HSE gives Sr2Pt3CdSb4 (space group P-4m2) (remark: doubtful: it includes the strain energy of another functional's geometry) a formation energy of -0.81 eV atom⁻¹.

SCAN predicts that HfTa3C2 (space group C2/m) (remark: doubtful: it includes the strain energy of another functional's geometry) has a formation energy of -0.64 eV atom⁻¹.

MACE-MPA-0 (machine-learned potential) gives SrMnZnSb (space group P4/nmm) (remark: not the ground state; doubtful: it relaxed to a cell whose proportions differ from the given one's by over 8%) a formation energy of -0.19 eV atom⁻¹.

PET-OMAD-S (machine-learned potential) gives La4Pd3Li (space group Pmm2) a formation energy of -0.60 eV atom⁻¹.